With DFT (r2SCAN), we obtain for alpha-BiB3O6 a net spin moment of 0.00 Bohr magnetons per atom.